tetragonal Ag₁₂InSn₃ in P4/mmm, neutral silver vacancy (VAg) (site 4 of 5), supercell of 32 atoms | r²SCAN+SOC | average DOS within approximately ±0.4 eV of the Fermi level: 0.323 states/eV per atom